Simulation summary

adsorbate-free monoclinic WO3(001) surface, ordered monolayer of the phosphonic acid C11H26NO3P (R-PO(OH)2 → RPO3H* + H*, R = 11-aminoundecyl, H* on a surface anion)
functional: optB88-vdW on rev-vdW-DF2 geometries
remark: not checked against measurements; a small difference, which magnifies errors; at one density or more, protons moved, so the layer isn't quite the equation's product
reaction energy per added molecule (on going from 1.84 to 3.69 per nm², negative if favourable): -3.4 eV

rutile TiO2, clean (110) surface, ordered monolayer of the carboxylic acid C13H26O2 (R-COOH → RCOO* + H*, R = dodecyl, H* on a surface anion)
functional: optB88-vdW on rev-vdW-DF2 geometries
remark: not checked against measurements; sensitive to the slab's thickness; a small difference, which magnifies errors
reaction energy per added molecule (on going from 2.61 to 3.49 per nm², negative if favourable): -2.9 eV